Calculated properties

r²SCAN predicts that MgLaPdSi2 in I-4m2 has an electronic density of states near the Fermi level (within about 0.4 eV) of 0.254 states/eV per atom.
HSE06 gives a (10-10) film of La3CoAl3Si2 (about 12 Å thick (on the ordered crystal's own axes), with Y for the outermost La) an electronic density of states near the Fermi level (within about 0.2 eV) of 0.387 states/eV per atom.